Simulation summary

Pt₃AlO₂ (space group R-3m) by r²SCAN => volume 12.2 Å³ per atom
SrGaS₃ (space group C2) by r²SCAN => density 3.50 g/cm³, energy above competing phases 41 meV/atom, cohesive energy 4.12 eV/atom
Ta₇C (space group C2/m) by r²SCAN => formation energy -0.23 eV per atom
KLaRe₂O₆ (space group Pmn2₁) by HSE => calculated band gap 2.44 eV
Mn₂RuSn (space group I-4m2) by r²SCAN => volume 15.4 Å³ per atom
RuSiO₅ (space group C2/c) by r²SCAN+rVV10 => density 4.06 g/cm³, cohesive energy 5.29 eV/atom, states at Fermi level 0.355 per eV per atom
CdGaAsO (space group R3) by r²SCAN+rVV10 => net magnetic moment 0.00 μB per atom
Co₃Ni₂PdCu₄ (space group P4/mmm) by r²SCAN => shear modulus 73 GPa, Young's modulus 193 GPa